At the r2SCAN level, a neutral vanadium vacancy (next to 8 V) in MoV$_3$ [Fm$\bar{3}$m] (32-atom cell) shows an average outward displacement of the defect's nearest neighbors of -0.038 Å and a greatest distance moved by any host atom of 0.038 Å.